{"compound": "anti-NiAs-type niobium nitride", "system": "(101̄0) slab, 7.7 Å thick layer", "method": "DFT-PBEsol", "work function [eV]": 3.66, "observed": "NbN (phase not stated): work function = 3.92 eV"}
{"compound": "beta-LiPb", "space_group": "Pm-3m", "system": "(110) surface, 12.4 Å film", "method": "PBE+D3", "work function [eV]": 3.73}
{"compound": "AuAg", "space_group": "R3̄m", "system": "(112̄0) slab, 4.3 Å thick layer", "method": "DFT-PBEsol", "work function [eV]": 4.87}
{"compound": "LiMnAs", "space_group": "P4/nmm", "system": "(100) slab, 7.6 Å thick layer", "method": "DFT-PBEsol", "remark": "not the ground state", "work function [eV]": 3.35}
{"compound": "WMoTe₄", "space_group": "Pmn2₁", "system": "2D form, N = 2 layers", "method": "rev-vdW-DF2", "work function [eV]": 4.69}
{"compound": "MnP-type nickel germanide", "system": "(100) slab, 8.1 Å thick layer", "method": "DFT (r2SCAN)", "work function [eV]": 4.75}
{"compound": "NiRu", "space_group": "R3̄m", "system": "(112̄0) slab, 3.9 Å thick layer", "method": "DFT-PBE", "work function [eV]": 4.52}
{"compound": "BiSb₃Se₆", "system": "V(Se)× defect (site 4 of 6) in a sheet, 20 atoms/cell", "method": "DFT-PBE", "work function [eV]": 4.68}